At the r²SCAN level, Hf₃NiS₆ in I4₁/amd, no. 141 shows a net magnetization of 0.00 μB/atom.
At the r²SCAN level, AgTm₆Te₂ in P-62m, no. 189 (remark: 4f moments left out) shows a net magnetization of 0.00 μB/atom.
According to r²SCAN, TaCsO₃ in Pbcm, no. 57 has a net magnetization of 0.00 μB/atom.
At the r²SCAN level, PdTi39N40 in I4/m shows a net magnetization of 0.00 μB/atom.
According to r²SCAN, Pd₄Ni₅Zr₃ in P-3m1, no. 164 has a net magnetization of 0.00 μB/atom.
According to r²SCAN+U, W₂Mg₃O₁₀ in P4₂/mnm, no. 136 has a net magnetization of 0.00 μB/atom.
At the r²SCAN+U+rVV10 level, CaCu2O3 in Pmmn shows a net magnetization of 0.00 μB/atom.
At the r²SCAN level, Cu₂AgBa₃S₃F₃ in Pmmn, no. 59 shows a net magnetization of 0.00 μB/atom.
According to r²SCAN, CoCu₂La₂Sr₂O₁₀ in I4/mmm, no. 139 (remark: the magnetic order is undecided) has a net magnetization of 0.13 μB/atom.
At the r²SCAN+rVV10 level, Ga₂Ta₂C in P6₃/mmc, no. 194 shows a net magnetization of 0.00 μB/atom.
According to r²SCANh, Ir₁₁Ag₁₂SbS₂₄ in P-3m1, no. 164 has a net magnetization of 0.00 μB/atom.
According to r²SCAN, Hf2SnO6 in Pbcn has a net magnetization of 0.00 μB/atom.
At the r²SCAN+rVV10 level, W₃ZrSr₂Ba₂O₆N₆ in R-3m, no. 166 shows a net magnetization of 0.00 μB/atom.
At the r²SCAN level, Al₆Na₈Si₆O₂₄S in P23, no. 195 shows a net magnetization of 0.00 μB/atom.
According to r²SCAN+rVV10, ordered Sn₀.₅Si₀.₅F₃ in R-3, no. 148 has a net magnetization of 0.00 μB/atom.
According to r²SCAN+rVV10, Na2InTi(PO4)3 in Cc has a net magnetization of 0.00 μB/atom.
According to r²SCAN, LaSrLiTeO₆ in Pc, no. 7 has a net magnetization of 0.00 μB/atom.
According to r²SCAN+rVV10, CsHf2OTe2 in P4/mmm has a net magnetization of 0.00 μB/atom.
At the HSE level, Sc3AlO6 in R-3 shows a net magnetization of 0.00 μB/atom.
According to r²SCAN, orthorhombic Ni₃La₄O₁₀ in Cmce, no. 64 (remark: the magnetic order is undecided) has a net magnetization of 0.24 μB/atom.
At the r²SCAN level, SmCo2P2 in Pnma (remark: 4f moments left out) shows a net magnetization of 0.00 μB/atom.
At the r²SCAN level, Cs2TlInF6 in Fm-3m shows a net magnetization of 0.00 μB/atom.
At the r²SCAN level, CdCaRb₂F₆ in P4/mbm, no. 127 shows a net magnetization of 0.00 μB/atom.
At the r²SCAN level, Zr₁₀As₁₁ in P-6m2, no. 187 shows a net magnetization of 0.00 μB/atom.
At the r²SCAN+rVV10 level, ordered AlSb₀.₇₅As₀.₂₅ in Pmn2₁, no. 31 shows a net magnetization of 0.00 μB/atom.
According to r²SCAN+rVV10, In₂AgKS₄ in I-4, no. 82 has a net magnetization of 0.00 μB/atom.
At the GGA-PBEsol level, Zr₄C₂PCl₂ in P6₃/mmc, no. 194 shows a net magnetization of 0.00 μB/atom.
At the r²SCAN level, Ca3LaH9 in P3m1 shows a net magnetization of 0.00 μB/atom.
According to r²SCAN, Sc₈C₂N₃ in C2/m, no. 12 has a net magnetization of 0.00 μB/atom.
At the r²SCAN+U level, TiAlO₃ in C2, no. 5 (remark: the magnetic order is undecided) shows a net magnetization of 0.20 μB/atom.
At the r²SCAN+rVV10 level, Li3WCu3P4 in P-43m shows a net magnetization of 0.00 μB/atom.
According to r²SCAN+rVV10, LaYO₂CN₂ in P2₁/c, no. 14 has a net magnetization of 0.00 μB/atom.